formula	space group	case	lab value	method	remark	result
Ga2TeS	R-3m	-	-	DFT-PBEsol	-	density of states within about 0.2 eV of the Fermi energy 0.438 states/eV per atom; Fermi-surface average of vF 8.461 10⁵ m/s
Ru9Pt	P-6m2	-	-	DFT (r2SCAN)	-	mean atomic volume 13.7 Å³ per atom
W2SSe3	-	nanosheet, uniaxially strained in-plane by +0.8%, normal to a shortest lattice vector	-	HSE06@PBE	doubtful	CBM depth below vacuum 3.55 eV
zinc metastannate	R3m	ε_biax = +2.4% in the (0001) plane	-	PET-MAD-S 1.6+D3(BJ) (machine-learned potential)	without LO-TO splitting	highest phonon wavenumber at q = 0 (without LO–TO splitting) 578 1/cm
Ge2STe	Cm	uniaxial strain ε = +1.2% along [100]	-	SevenNet-0 (machine-learned potential)	doubtful: it relaxed to a cell whose proportions differ from the given one's by over 8%	mean atomic volume 26.9 Å³ per atom
FeBr2	-	sheet	-	DFT-PBE	doubtful	density of states within about 0.2 eV of the Fermi energy 0.954 states/eV per atom
Fe3Co2Ni	P4/mmm	-	-	DFT-PBE	-	theoretical bandgap energy 0.00 eV
cubic perovskite barium titanate	-	uniaxially strained by +2% along [001], zero transverse strain	-	DFT-PBEsol	-	orientationally averaged effective hole mass (harmonic average) 1.121 mₑ; E(ε) − E(0) 4.674 meV per atom; σ (uniaxial, tension positive) 5.847 GPa
beryllium	P63/mmc	biaxially strained by +1.6% in the (0001) plane, cell otherwise fixed	-	PET-MAD-S 1.6 (machine-learned potential)	-	lowest optical-branch frequency at the BZ center (negative for an imaginary mode) 459.4 1/cm
In2PAs	P-4m2	-	-	DFT-PBEsol	doubtful: so small a gap may close between the k-points	theoretical bandgap energy 0.05 eV
CuInF4	Cmmm	-	-	MS2	-	theoretical bandgap energy 0.00 eV
Mg3ZnO4	P-43m	ε_biax = -0.5% in the (001) plane	-	DFT-PBE	-	density ρ 3.442 g/cm³; mean nearest-neighbour distance 1.990 Å; minimum distance from O to its nearest neighbors 1.986 Å; longest O bond length in the first coordination shell 2.017 Å; strain component in the direction normal to (001) 0.700 %
In2AlGaP3As	Amm2	-	-	DFT-PBEsol	-	theoretical bandgap energy 0.71 eV
scandium tantalate	P21	uniaxially strained by +1% along [100], zero transverse strain	-	LAK	-	theoretical Eg^dir 3.800 eV
In5GaAs6	Cm	shear strain of +3% between the [001] and [010] directions	-	DFT-PBE	-	E(ε) − E(0) 2.242 meV per atom; τ 0.866 GPa
HfTiC2	P4/mmm	-	-	r²SCAN+SOC	-	density of states within about 0.2 eV of the Fermi energy 0.127 states/eV per atom
PdSeS	Pca21	-	-	DFT-PBE	doubtful: it includes the strain energy of another functional's geometry	formation energy -0.25 eV/atom
BaCaZr2O6	P4/mmm	-	-	DFT (r2SCAN)	-	formation energy -3.50 eV/atom
BaCrSb2	I4/mmm	under an applied pressure of 1.5 GPa	-	WC	-	theoretical bandgap energy 0.00 eV
MgZnGe2O6	R3	uniaxial strain ε = -1.2% along [11-20]	-	rigid-ion Morse (force field)	-	mean atomic volume 9.8 Å³ per atom
Sn2CO6	C222	-	-	DFT-PBE	-	density ρ 3.808 g/cm³; mean nearest-neighbour distance 1.640 Å; a-axis lattice constant 5.438 Å; lattice parameter b 9.138 Å; c lattice constant 6.063 Å; average of the 4 shortest interatomic distances from the Sn site 1.948 Å
MgCdZn2Te4	Pm	-	-	PBE0	-	theoretical bandgap energy 2.47 eV
Cd2CuO2Cl2	I4/mmm	-	-	rev-vdW-DF2	-	density of states within about 0.2 eV of the Fermi energy 0.170 states/eV per atom
Au2Cu	P-3m1	+1.5% biaxial strain in the (0001) plane, other dimensions held	-	PBE+D3(BJ)	-	density of states within about 0.2 eV of the Fermi energy 0.294 states/eV per atom; Fermi-surface average of vF 11.12 10⁵ m/s; E(ε) − E(0) 7.477 meV per atom; average in-plane stress (tensile positive) 4.827 GPa
W2Mo2STe7	Pm	uniaxial strain ε = -1% along [100]	-	rev-vdW-DF2	-	a-axis lattice constant 5.975 Å; lattice parameter b 3.497 Å; c lattice constant 14.04 Å; density ρ 8.409 g/cm³; mean nearest-neighbour distance 2.647 Å; minimum distance from S to its nearest neighbors 2.403 Å
YAP (yttrium orthoaluminate)	-	-	static permittivity = 16 (orthorhombic, at 1 MHz)	DFT-PBE	-	static dielectric constant 18.2
Sn4BNS2	P-3m1	-	-	PET-OMat-S (machine-learned potential)	-	elastic tensor component C44 6.91 GPa
CdTaVO6	P-1	P-1 configuration, 33% heteroatomic pairs	-	PET-MAD-S 1.6+D3(BJ) (machine-learned potential)	-	mean atomic volume 12.5 Å³ per atom
Al3InN4	Pm-3m	under an applied pressure of 3 GPa	-	DFT-PBE	-	electron band mass 0.36 mₑ
In2GeSiO7	Cm	shear strain of +4.5% between the [100] and [010] directions	-	DFT-PBEsol	-	E(ε) − E(0) 3.929 meV per atom; τ 2.243 GPa
SrCaFe2O6	P4/mmm	biaxially strained by +3% in the (100) plane, cell otherwise fixed	-	DFT-PBE	-	net magnetic moment μ 0.73 Bohr magnetons per atom
Hf4ZrN5	R-3m	-	-	PET-MAD-S 1.6 (machine-learned potential)	without LO-TO splitting	highest phonon wavenumber at q = 0 (without LO–TO splitting) 523 1/cm